Calculated properties

HSE06 predicts that Ga2AlBP4 [#156] ((10-10) in-plane biaxial strain of -1.5%) has a calculated energy gap of 1.26 eV.

PBEsol predicts that LaScNi2Sn2 [#164] (shear strain of +2.25% between the [11-20] and [0001] directions) has a calculated energy gap of 0.00 eV.

HISS predicts that NbSb4 [#15] has a calculated energy gap of 0.00 eV.

rev-vdW-DF2 gives La2Rh4NiPdB2 [#139] (+1.5% [001] uniaxial strain) a calculated energy gap of 0.00 eV.

HSE06 gives Ir2AgZn3 [Cmmm] a calculated energy gap of 0.00 eV.

PBEsol predicts that Hf2RuSi2 [Immm] has a calculated energy gap of 0.00 eV.

HSE06 gives Mg2CdZnSe3S [#8] a calculated energy gap of 2.81 eV.

PBEsol predicts that Na2LiSb [#194] has a calculated energy gap of 0.70 eV.